* At₄LaSe₃TeY₃ [Cm, #8]: optB86b-vdW (remark: doubtful: it includes the strain energy of another functional's geometry) mixing energy relative to La₄TeSe₃At₄ and Y₄TeSe₃At₄ in the Cm structure 2.054 meV atom⁻¹